Calculated properties

At the r2SCAN level, KRb5Ag2Br4 (space group C2/m) (-0.75% uniaxial strain along [100]) shows an electron effective mass of 0.69 m_e.
According to vdW-DF2, Cd6SSeTe4 (space group Cm, monoclinic) has an electron effective mass of 0.09 m_e.